Calculated properties

We ran RPBE//r²SCAN+rVV10 on the reaction GeH3SiH3(g) + H* → SiH3* + GeH4(g) (exchange with a surface group; the molecule's Si atom gives one of its own H atoms to the leaving group, and takes the surface's) at a surface Ge atom on H/Ge(001)-(2×1) (surface supercell of 2.56 nm²) (remark: not checked against measurements; a higher saddle may lie on the way; a lower path may exist) and found that its activation energy from the adsorbed state is 2.44 eV, its energy of the transition state above the separated reactants is 2.81 eV, its activation energy of the reverse reaction starting from the adsorbed products is 2.71 eV and its overall kinetic barrier for reaction and desorption (largest cumulative climb between any state and a later one) is 2.81 eV.
We ran ωB97M-V//r²SCAN+rVV10 on the reaction O-H* + Sb(NMe2)3 → O-Sb(NMe2)2* + HNMe2 (first ligand exchange) on α-cristobalite SiO2(101) with 4.9 single Si-OH groups per nm² (surface supercell of 1.63 nm²) (remark: r2SCAN+rVV10 missed its lab check on barriers; a barrierless path may exist) and found that its activation energy from the adsorbed state is 0.21 eV, its energy of the transition state above the separated reactants is -0.82 eV, its reverse barrier height with respect to an intermediate is 0.34 eV and its overall kinetic barrier for reaction and desorption (largest cumulative climb between any state and a later one) is 0.21 eV.